{"compound": "Na3B5O9", "space_group": "C2", "method": "DFT (r2SCAN)", "E_form [eV per atom]": -2.5}